Calculated properties

Task: estimate the RPBE on r2SCAN geometries result for Zn_Ti in Ti2AlN (No. 194) (remark: not checked against measurements).
Answer: Zn impurity formation energy, referenced to bulk Zn and bulk Ti 2.79 eV

Q: What does ωB97X-D3(BJ) give for the protolytic elimination of C2H6 from Ga(C2H5)2(NH2) + NH3 to form Ga(C2H5)(NH2)2 in the gas phase?
A: The internuclear separation of the reacting Ga–C bond in the first reactant is 1.97 angstrom, the Ga–C Mayer bond order in the first reactant (reacting bond) is 1.02, the Hirshfeld charge of Ga in the first reactant is 0.50 e, the length of the reacting H–N bond in the second reactant is 1.01 angstrom and the Mayer bond order of the reacting H-N bond in the second reactant is 1.00.

Task: estimate the r2SCAN on r2SCAN+rVV10 geometries result for a C atom (in C2H8NSi; bonded to 3 H and N; one of 2 alike) of reacted SiH3(NMe2) (split into C2H8NSi (on O) and H (on Si)) on dehydrated amorphous SiO2 with strained, exposed Si sites and 1.4 free OH/nm² (0.69 nm⁻² coverage) (remark: one small patch, and a learned potential made the glass; the surface is metastable, as it has a lower form; other products may be lower).
Answer: atoms-in-molecules (AIM) charge on C in the ground state 0.34 e, Bader charge of C with the core hole (hole charge included) -0.73 e, adsorbate Bader electron gain in the core-hole state (overstates charge transfer) 0.09 and difference between the highest and lowest initial-state C 1s shifts of like atoms 0.10 eV

Task: estimate the optB88-vdW//rev-vdW-DF2 result for the surface reaction HCOOH_ads → CHOH_ads + O_ads on Rh(111) with 3.0 × 10¹⁴ cm⁻² of preadsorbed PF3 (in-plane cell area 1.01 nm²) (remark: not checked against measurements; an adsorbed state may be short-lived).
Answer: reaction energy E_rxn, non-interacting separate adsorbates 0.31 eV

Task: estimate the ωB97X-D3(BJ) result for the exchange reaction ZrCl4(g) + Al(C2H5)3(g) → Zr(C2H5)Cl3(g) + Al(C2H5)2Cl(g).
Answer: ΔS of reaction at 1 bar and 298 K 22.1 J/(mol K)

Task: estimate the r2SCAN molecular dynamics result for a lattice Al atom given an initial recoil energy in AlAs (aluminum arsenide) (No. 216) (primary knock-on atom with 4 bonds to As, initial velocity along [0.34 0.92 -1], 49° from head-on with a bonded neighbor, aimed 1.0 Å wide of the Al atom 3.9 Å ahead, 144-atom system at 0 K) (remark: not checked against measurements; from the kinematics of one head-on collision with a free atom).
Answer: threshold H ion energy for any lasting displacement damage 68.6 eV, threshold He ion energy for any lasting displacement damage 21.2 eV, threshold B ion energy for any lasting displacement damage 11.7 eV, threshold F ion energy for any lasting displacement damage 9.82 eV, threshold Ar ion energy for any lasting displacement damage 9.89 eV and threshold As ion energy for any lasting displacement damage 12.2 eV

Q: What does HSE06 give for the V_O–Nb_Hf complex in monoclinic hafnia (most stable configuration of each charge state) (remark: the supercell may bias an open shell's anisotropy; not checked against measurements)?
A: The strain derivative of the defect formation energy, dE_f/dε, for biaxial tension in the (001) plane, q = -1, EF at the VBM is -35 meV/% and the strain derivative of the defect formation energy under uniaxial tension along [100], charge state -1, Fermi level at the VBM is -40 meV/%.

Task: estimate the r2SCAN+rVV10 on rev-vdW-DF2 geometries result for an ordered monolayer of the alcohol C18H38O (R-OH → RO* + ½ H2, R = octadecyl) on bare Au(111) (4.58 molecules per nm², 1 per cell) (remark: this kind of calculation missed its lab check; such changes were mostly too negative; without the herringbone reconstruction).
Answer: work function difference (coated minus uncoated) -0.79 eV

Task: estimate the LAK on r2SCAN+rVV10 geometries result for Tc-substituted 2H-MoSe2 (P63/mmc, 4.17% of Mo replaced, N_Tc = 6.7×10²⁰ cm⁻³) (layered bulk, q = 0 dopants in a periodic supercell, cell fixed at the host r2SCAN+rVV10 lattice, dopant site mm2, spin-orbit coupling not included) (remark: not checked against measurements; another form is close in energy, and other methods may prefer it).
Answer: theoretical mean position of the majority-spin Tc d level in the band gap with respect to the valence band top 0.60 eV, theoretical lower band edge of the majority-channel Tc d gap level with respect to the VBM 0.49 eV, theoretical top of the majority-spin Tc d level in the gap above the valence band edge 0.66 eV, occupation of the majority-spin Tc d level in the band gap 100 % and share on Tc of the majority-spin Tc d level in the gap 28 %

Task: estimate the LAK with a full core hole on r2SCAN geometries result for an O atom (neighbours Ga at 1.86 Å (which has 4 O), Ga at 1.89 Å (4 O), Ga at 1.95 Å (5 O)) in amorphous oxide of In and Ga in the atomic ratio 1:5 (pristine structure from quench run 7, 1 eV line broadening, absolute energy scale set by the measured peak of ZnO) (remark: not checked against measurements; a learned potential made the glass).
Answer: cross section at the 1st of 3 maxima in the O K-edge NEXAFS spectrum 1.40 Mb, O K-edge XAS intensity at the top of peak 2 of 3 (as a cross section) 1.08 Mb and O K-edge XANES peak cross-section (peak 3 of 3) 0.62 Mb

Task: estimate the harmonic transition-state theory on r2SCAN+rVV10//rev-vdW-DF2 result for the reaction Ni(CH2CHCH2)(Cp)* + H* → Ni(Cp)* + CH3CHCH2* on Ni/Si-terminated NiSi(010) (axes b < a < c) (remark: the same calculation in rev-vdW-DF2 missed its lab check on barriers; a lower path, on which other bonds change too, may exist; the barrier may be far too high, as the path may not begin at the reactant's lowest pose; only an estimate, as no saddle converged).
Answer: log10 of the forward rate constant in site⁻¹ s⁻¹ at 200 °C and unit coverages -0.2, log10 of the forward rate constant in site⁻¹ s⁻¹ at 300 °C and unit coverages 2.2, log10 of the forward rate constant in site⁻¹ s⁻¹ at 400 °C and unit coverages 3.9 and lg(k_rev/s⁻¹) at 300 °C, site-normalised, unit coverages -12.7

Task: estimate the PBEsol on r2SCAN geometries result for Fe diffusing interstitially in Zr (zirconium) (No. 194) (remark: the same calculation in r2SCAN missed its lab check).
Answer: height of the highest saddle point above the substitutional configuration of the diffusing atom 0.11 eV

Q: What does LAK on r2SCAN geometries give for an O atom (bonded to 2 In, 1 Ga and 1 Zn; 3.63 Å from the defect) at interstitial H (charge -1; as a hydroxyl; nearest metals In at 2.6 Å, In at 2.6 Å, Ga at 2.7 Å, In at 2.7 Å and Ga at 3.0 Å) in a-InGaZnO (In:Ga:Zn = 3:2:1) (remark: such values missed their lab check; a learned potential made the glass; it may ionize in a larger cell; metals trap two of the electrons, and in HSE06 such forms are almost never as stable as charge +1)?
A: The C_Q(¹⁷O) is -2.43 MHz.

Q: What does r2SCAN+rVV10 give for the reaction Hf(OH)2* + F* + H2O(g) → Hf(OH)3* + HF(g) at a top Hf atom (originally bonded to 6 F; already out on the surface, 6.3 Å from its lattice site) on fluorinated (-111) facet of m-HfO2 carrying 18.3 F per square nanometre (on a reconstructed surface, cell area 1.31 nm²) (remark: not checked against measurements; includes a rearrangement of the surface; the surface has many rebuilt forms, and lower ones may exist; the surface is metastable, as it has a lower form)?
A: The ΔE of ligand uptake is 0.00 eV.

Q: What does DD-RSH-CAM give for B_O in rhombohedral LAO (remark: r2SCAN misplaces the host's 4f levels; an unsure finite-size correction; the host's gap may be too wide)?
A: The transition level ε(+3/+5) measured from the VBM is 3.76 eV and the transition level ε(+3/+5) measured down from the CBM is 2.65 eV.

Q: What does RPBE at r2SCAN's lattice give for the Si_Hf–B_Si complex in zircon-type hafnium orthosilicate (charge -1, Cs symmetry, local vibrational mode: the highest of 3, mostly of atoms other than the defect's B, in a phonon gap) (remark: its lab check passed, but had no case like this)?
A: The ω_harm (96-site cell, 1 k-point) is 822 1/cm.

Task: estimate the r2SCAN result for Ru substituting for Al at the Σ3 (111)[1-10] symmetric tilt grain boundary in CsCl-type NiAl (1.76 solute atoms per nm²).
Answer: minimum Ru-Ni internuclear distance 2.62 angstrom, minimum Ru-Al internuclear distance 2.85 angstrom, net Bader charge of the Ru solute atom -0.53 e and normal expansion relative to the clean grain boundary -0.03 angstrom

Task: estimate the r2SCAN+rVV10 result for substitutional defect Sb_S in an unsupported 1T-ZrS2 sheet one monolayer thick (remark: a lower bound, as the guest's own compounds aren't counted; not checked against measurements).
Answer: neutral defect formation energy under Zr-rich conditions, with μ_Sb referenced to solid Sb 0.78 eV and neutral defect formation energy under S-rich conditions, with μ_Sb referenced to solid Sb 3.38 eV

Task: estimate the dielectric-dependent range-separated hybrid r2SCAN result for Ni on Pt's site beside a vacancy of Se in free-standing monolayer 1T-PtSe2 (remark: such values missed their lab check).
Answer: transition level ε(−2/−1) measured from the VBM 2.72 eV, transition level ε(−2/−1) measured down from the CBM -0.24 eV and ε(-1/-2) vs. vacuum -3.73 eV

Task: estimate the r2SCAN+rVV10 result for NH2 on H-terminated Ge(110), all top-layer Ge dangling bonds capped by H (molecularly adsorbed at 0.74 per nm²) (remark: not checked against measurements; at best metastable, as a reacted form is lower in r2SCAN+rVV10; a bond of the surface opens).
Answer: electronic adsorption energy ΔE_ads, exothermic negative -0.99 eV

Task: estimate the PBEsol result for rutile-type TiO2 incorporating 3 B on the Ti sublattice and 1 B in the interstices per 16 formula units (energetically most favorable arrangement found, stress-free (P1), referred to the ideal rutile cell with a ≤ b) (remark: not checked against measurements; the rutile cell can't hold a distortion that may lower it; undoped rutile TiO2 comes out much too soft; includes local shifts around the defects).
Answer: average Ti polar off-centering along a 0.071 angstrom, mean Ti polar displacement ⟨ub⟩ 0.034 angstrom and mean Ti polar displacement ⟨uc⟩ 0.029 angstrom

Task: estimate the RPBE on r2SCAN geometries result for vacancy-mediated La diffusion in HfC (hafnium monocarbide) (No. 225) (occupying the Hf lattice site, associated with a missing Hf atom) (remark: not checked against measurements).
Answer: solute–vacancy binding enthalpy at 0 K (positive when the pair is bound) 2.21 eV

Q: What does PBE0-D3(BJ)/SMD//B3LYP-D4 give for the aqueous cleavage of the Si-O bond of SiF-O at a corner of the cube Si8O12, whose other corners bear H (a cluster model of SiO2) by HF2⁻ (3 added explicit waters, c(etchant) = 1 mol/L, associative path instead of the lowest path located) (remark: this method missed its lab check)?
A: The free energy of activation ΔG_act (25 °C, max. rise from reactants or any prior minimum) is 60.5 kJ mol⁻¹.

Task: estimate the HSE06 result for a Si vacancy near the interface of Hf0.5Zr0.5O2/SiO2 on Si(001) (7.2 Å into the Si from interface 1, the upper (001) face of Si against SiO2, at a site bonded to 4 Si) (remark: one site in one model; the defect moves or rebonds away from this site).
Answer: net spin polarization N↑ − N↓ in charge state -1 1 μB, d_min(Si–Si) across the vacancy, q = -1 2.42 angstrom and maximum Hirshfeld spin moment on a single atom (Si), charge state -1 0.44 μB